Computed values

monoclinic In5BP4Sb2 in Pm, No. 6 by r2SCAN meta-GGA → avg. NN distance at the B site (4 neighbors) 2.289 angstrom
monoclinic AlBPSb in Pm, No. 6 by r2SCAN meta-GGA → avg. NN distance at the B site (4 neighbors) 2.185 angstrom